Calculated properties

With r2SCAN on r2SCAN+rVV10 geometries, we obtain for a Pca2_1 HfO₂ (111) slab in vacuum (5 cation layers) (polar axis c, with 1 H2O taken up on each face per 45 Å² cell) (remark: not checked against measurements; includes the effect of the field from its faces' net charge) a surface excess energy per unit area relative to the parent crystal and gaseous H₂O at 0 K, averaged over both sides of 0.920 J m⁻² and a relative energy ΔE taking the bulk m-phase (P21/c) and isolated H₂O at 0 K as zero of 319.6 meV per cation.

With one-shot HSE06 on r2SCAN+rVV10 orbitals and geometries, we obtain for a free-standing (011) film of 3 cation layers cut from polar orthorhombic (Pca21) Hf0.5Zr0.5O2 (polar axis c, Hf and Zr in alternate planes, bare, faces named by its polarization as cut) (remark: not checked against measurements; the film left that phase as it relaxed, and what it became depends on the search) a surface excess energy per unit area relative to the parent crystal, averaged over both sides of 1.344 J m⁻² and an E − E(bulk monoclinic P21/c) of 1114.0 meV per cation.